[harmonic transition-state theory on rev-vdW-DF2] SiHCl(ads) → SiCl(ads) + H(ads) on tetragonal MoSi2(110) (Mo/Si termination) (remark: this method missed its lab check on barriers; no saddle was found on the path): lg(k_fwd/s⁻¹) at 200 °C = 13.0, lg(k_fwd/s⁻¹) at 300 °C = 13.1, lg(k_fwd/s⁻¹) at 400 °C = 13.1, log10 of the backward rate constant in site⁻¹ s⁻¹ at 300 °C and unit coverages = 12.6
[harmonic transition-state theory on r²SCAN+rVV10//rev-vdW-DF2] reaction Cu(P(CH3)3)(acac)* → Cu(acac)* + P(CH3)3* on Al/Cu-terminated θ-CuAl2(101), acac: acetylacetonate (remark: the same calculation in rev-vdW-DF2 missed its lab check on barriers): lg(k_fwd/s⁻¹) at 200 °C = 9.1, lg(k_fwd/s⁻¹) at 300 °C = 9.8, lg(k_fwd/s⁻¹) at 400 °C = 10.2, log10 of the backward rate constant in site⁻¹ s⁻¹ at 300 °C and unit coverages = 3.2, log₁₀ of the surface reaction probability per collision from the gas phase at 300 °C = 0.0
[harmonic transition-state theory on RPBE//rev-vdW-DF2] reaction Ni(CH3CH(CH3)NCHCHNC(CH3)CH3)(iPr-dad)* → Ni(iPr-dad)* + CH3CH(CH3)NCHCHNC(CH3)CH3* on Ni/Si-terminated NiSi(010) (axes b < a < c), iPr-dad: 1,4-diisopropyl-1,4-diazabutadiene (remark: may include a sideways shift of the top layer, which this method favours): lg(k_fwd/s⁻¹) at 200 °C = 13.0, lg(k_fwd/s⁻¹) at 300 °C = 13.1, lg(k_fwd/s⁻¹) at 400 °C = 13.1
[harmonic transition-state theory on optB88-vdW//rev-vdW-DF2] cleavage of nitrogen from surface-bound CHCHN, with C2H2 and N both staying adsorbed, on NiAl(100) terminated by aluminum (remark: the same calculation in rev-vdW-DF2 missed its lab check on barriers; a much lower path may exist): lg(k_fwd/s⁻¹) at 200 °C = -4.2, lg(k_fwd/s⁻¹) at 300 °C = -1.2, lg(k_fwd/s⁻¹) at 400 °C = 1.0, log10 of the backward rate constant in site⁻¹ s⁻¹ at 300 °C and unit coverages = -4.9
[harmonic transition-state theory on RPBE//rev-vdW-DF2] reaction Ru(CH2CHCHCH2)(PhEt)* → Ru(CH2CHCHCH2)* + PhEt* on Ru(10-15) precovered with 1.2 PhEt per nm², 1.69 nm² cell, PhEt: ethylbenzene (remark: an adsorbate's ring lies on the surface, and has nearly left its metal; the barrier may be too high, as the path starts above the reactants' lowest state; the saddle has no imaginary mode on a rigid slab; may be too fast, as any rise to the separated fragments isn't counted): lg(k_fwd/s⁻¹) at 200 °C = 2.7, lg(k_fwd/s⁻¹) at 300 °C = 4.4, lg(k_fwd/s⁻¹) at 400 °C = 5.7
[harmonic transition-state theory on rev-vdW-DF2] CH3NC(CH3)NCH2* → CH3NC(CH2)NCH2* + H* on Al/Cu-terminated η2-CuAl(001) (axes b < c < a) (remark: this method missed its lab check on barriers): lg(k_fwd/s⁻¹) at 200 °C = -1.5, lg(k_fwd/s⁻¹) at 300 °C = 0.9, lg(k_fwd/s⁻¹) at 400 °C = 2.7, log10 of the backward rate constant in site⁻¹ s⁻¹ at 300 °C and unit coverages = 7.1, log₁₀ of the surface reaction probability per collision from the gas phase at 300 °C = 0.0
[harmonic transition-state theory on RPBE//rev-vdW-DF2] reaction Rh(C2H4)(Cp)* → Rh(Cp)* + C2H4* on Rh(111) (remark: an adsorbate's ring lies on the surface, and has nearly left its metal): lg(k_fwd/s⁻¹) at 200 °C = 7.0, lg(k_fwd/s⁻¹) at 300 °C = 8.0, lg(k_fwd/s⁻¹) at 400 °C = 8.7
[harmonic transition-state theory on optB88-vdW//rev-vdW-DF2] reaction Hf(N(CH3)2)3(NH3)(Cp)* → Hf(N(CH3)2)3(Cp)* + NH3* on Hf/N-terminated HfN(100) (remark: the same calculation in rev-vdW-DF2 missed its lab check on barriers): lg(k_fwd/s⁻¹) at 200 °C = 11.2, lg(k_fwd/s⁻¹) at 300 °C = 11.5, lg(k_fwd/s⁻¹) at 400 °C = 11.7, log10 of the backward rate constant in site⁻¹ s⁻¹ at 300 °C and unit coverages = 6.5
[harmonic transition-state theory on RPBE//rev-vdW-DF2] the reaction Mo(Cp)* + O* → Mo* + cyclo[CH(O)CHCHCHCH]* on Mo(110) (remark: an adsorbate's ring lies on the surface, and has nearly left its metal; the saddle has no imaginary mode on a rigid slab; the saddle is only one stage's, and another may be higher; a lower path, on which other bonds change too, may exist; the barrier may be far too high, as the path may not begin at the reactant's lowest pose; DFT didn't follow the whole path): log10(kf/s⁻¹) at 200 °C, per site at unit coverages = -13.1, log10(kf/s⁻¹) at 300 °C, per site at unit coverages = -8.7, log10(kf/s⁻¹) at 400 °C, per site at unit coverages = -5.7
[harmonic transition-state theory on optB88-vdW//rev-vdW-DF2] Ti(CH3)Cl3* → TiCl3* + CH3* on H-precovered, Al-terminated Al3Ti(110) (17.1 H/nm²), slab area 1.4 × 10⁻¹⁴ cm² per cell (remark: the same calculation in rev-vdW-DF2 missed its lab check on clean surfaces' barriers; the saddle has no imaginary mode on a rigid slab; the layer rearranges into a higher form than its reference, and a lower one may exist; the search may have missed a lower arrangement of the layer; may be too fast, as any rise to the separated fragments isn't counted): lg(k_fwd/s⁻¹) at 200 °C = 10.0, lg(k_fwd/s⁻¹) at 300 °C = 10.4, lg(k_fwd/s⁻¹) at 400 °C = 10.6
[harmonic transition-state theory on rev-vdW-DF2] surface dissociation step SiCl3CH2CHCH2* + * → SiCl2CH2CHCH2* + Cl* on Co/Si-terminated CoSi2(110) (remark: this method missed its lab check on barriers): lg(k_fwd/s⁻¹) at 200 °C = 6.5, lg(k_fwd/s⁻¹) at 300 °C = 7.5, lg(k_fwd/s⁻¹) at 400 °C = 8.2, log10 of the backward rate constant in site⁻¹ s⁻¹ at 300 °C and unit coverages = -1.1, log₁₀ of the surface reaction probability per collision from the gas phase at 300 °C = -0.4
[harmonic transition-state theory on optB88-vdW//rev-vdW-DF2] BH3* → BH2* + H* on Ir(111) precovered with 21.3 B/nm², slab area 1.03 × 10⁻¹⁴ cm² per cell (remark: the same calculation in rev-vdW-DF2 missed its lab check on clean surfaces' barriers; the surface itself rearranges; the layer rearranges into a higher form than its reference, and a lower one may exist; the search may have missed a lower arrangement of the layer): lg(k_fwd/s⁻¹) at 200 °C = 10.6, lg(k_fwd/s⁻¹) at 300 °C = 11.1, lg(k_fwd/s⁻¹) at 400 °C = 11.5, log10 of the backward rate constant in site⁻¹ s⁻¹ at 300 °C and unit coverages = 3.0, log₁₀ of the surface reaction probability per collision from the gas phase at 300 °C = 0.0
[harmonic transition-state theory on rev-vdW-DF2] reaction Al(CH3)2Cl* → Al(CH3)Cl* + CH3* on Al-terminated RuAl(100) precovered with 2.5 (EtCp) per nm², slab area 1.61 × 10⁻¹⁴ cm² per cell (remark: this method missed its lab check on clean surfaces' barriers; the barrier may be too high, as the path starts above the reactants' lowest state; the saddle has no imaginary mode on a rigid slab; the layer rearranges into a higher form than its reference, and a lower one may exist; the search may have missed a lower arrangement of the layer; may be too fast, as any rise to the separated fragments isn't counted): lg(k_fwd/s⁻¹) at 200 °C = 3.5, lg(k_fwd/s⁻¹) at 300 °C = 5.1, lg(k_fwd/s⁻¹) at 400 °C = 6.2, log10 of the reactive sticking probability at 300 °C, assuming no blocking by the layer = -8.0
[harmonic transition-state theory on rev-vdW-DF2] the reaction CH2C(O)O* + O* → CHC(O)O* + OH* on Pt(111) (remark: this method missed its lab check on barriers): log10(kf/s⁻¹) at 200 °C, per site at unit coverages = 1.2, log10(kf/s⁻¹) at 300 °C, per site at unit coverages = 3.3, log10(kf/s⁻¹) at 400 °C, per site at unit coverages = 4.8, log10 of the backward rate constant in site⁻¹ s⁻¹ at 300 °C and unit coverages = 2.5
[harmonic transition-state theory on optB88-vdW//rev-vdW-DF2] surface reaction Ni(CH2CHCH2)2* → Ni(CH2CHCH2)(CH2CHCH)* + H* on the (100) face of δ-Ni2Si (lattice axes ordered b < a < c) with Ni termination and 22.9 preadsorbed Ni per nm², slab area 1.05 × 10⁻¹⁴ cm² per cell (remark: the same calculation in rev-vdW-DF2 missed its lab check on clean surfaces' barriers; close to its periodic image, so may depend on the cell's size; an adsorbed state may be short-lived; the program warned about an electronic state; may be too fast, as any rise to the separated fragments isn't counted): lg(k_fwd/s⁻¹) at 200 °C = 8.4, lg(k_fwd/s⁻¹) at 300 °C = 9.2, lg(k_fwd/s⁻¹) at 400 °C = 9.7
[harmonic transition-state theory on optB88-vdW//rev-vdW-DF2] reaction MoCpN* + H* → MoN* + CpH* on Mo/N-terminated β-Mo2N(001) (remark: the same calculation in rev-vdW-DF2 missed its lab check on barriers; only an estimate, as no saddle converged): log10(kf/s⁻¹) at 200 °C, per site at unit coverages = -15.8, log10(kf/s⁻¹) at 300 °C, per site at unit coverages = -11.0, log10(kf/s⁻¹) at 400 °C, per site at unit coverages = -7.5, log10 of the backward rate constant in site⁻¹ s⁻¹ at 300 °C and unit coverages = -4.4